Calculated properties

| crystal | symmetry | theory | computed band gap [eV] |
|---|---|---|---|
| anti-CdI2-type dititanium oxide | No. 164 | GGA-PBEsol | 0.00 |
| Hg5Cd5Te2S8 | C2 | HSE06 | 0.69 |